Computed values

InGaY₂N₄ [I4̄m2], on the lattice of Y2ScInN4 by PBE => hole mass (harmonic mean over directions) 0.407 m_e
CrIn₆O₁₂ [R3̄] by SCAN => hole mass (harmonic mean over directions) 5.700 m_e